Simulation summary

Calculations on BIT [C2/m] with DFT-r2SCAN yield a compression modulus of 91 GPa. With r2SCAN+rVV10, we obtain for In₄Se₃S [P6₃mc] a compression modulus of 29 GPa. With DFT-r2SCAN, we obtain for MnFe₃Rh₁₂ [P4/mmm] a compression modulus of 236 GPa. With DFT-r2SCAN, we obtain for Sr₃Al₄O₉ [P1̄] a compression modulus of 91 GPa. Calculations on protactinium(IV) bromide [I4₁/amd] with r2SCAN+rVV10 yield a compression modulus of 36 GPa. With DFT-r2SCAN, we obtain for Ni₄GaAl₃ [P4/mmm] a compression modulus of 178 GPa. With r2SCAN+rVV10, we obtain for potassium hexabromostannate(IV) [P2₁/c] a compression modulus of 16 GPa. Experimentally, K2SnBr6 (phase not stated) has a bulk modulus of 12.5 GPa. Calculations on GdVO₃ [Pc] with r2SCAN+U yield a compression modulus of 132 GPa. Calculations on Y₄PdIn₃ [P4/mmm] with DFT-r2SCAN yield a compression modulus of 68 GPa. With DFT-r2SCAN, we obtain for lutetium stannate [Fd3̄m] a compression modulus of 192 GPa. Calculations on Ag₂CuRhF₆ [P2₁/c] with DFT-r2SCAN yield a compression modulus of 91 GPa. Calculations on Tm₂Pd₂In [P4/mbm] with DFT-r2SCAN yield a compression modulus of 99 GPa. With DFT-r2SCAN, we obtain for Ca₃Ni₇Al₂ [R3̄m] a compression modulus of 103 GPa. With DFT-r2SCAN, we obtain for La₂YZnS₅ [Cmc2₁] a compression modulus of 74 GPa. Calculations on Ni2NbIn [Fm-3m] with DFT-r2SCAN yield a compression modulus of 183 GPa. Calculations on C₁₈H₂₈N₄O₂S₂Si [P1̄] with r2SCAN+rVV10 yield a compression modulus of 12 GPa. Calculations on Ta₅Mn₄Ni [P4/mmm] with DFT-r2SCAN yield a compression modulus of 246 GPa. Calculations on BaCuMnTe₃ [Cmcm] with r2SCAN+rVV10 yield a compression modulus of 42 GPa. With r2SCAN+U, we obtain for LiWF₆ [P1̄] a compression modulus of 16 GPa. Calculations on Ni2RuInB [P4/mmm] with DFT-r2SCAN yield a compression modulus of 201 GPa. Calculations on K₆Na₃GaSb₄ [P6₃/mmc] with r2SCAN+rVV10 yield a compression modulus of 20 GPa. Calculations on V₃Ir₅ [Cmmm] with DFT-r2SCAN yield a compression modulus of 311 GPa. Calculations on ZrPt [Pm-3m] with DFT-r2SCAN yield a compression modulus of 178 GPa. With DFT-r2SCAN, we obtain for lithium calcium orthophosphate [P31c] a compression modulus of 46 GPa.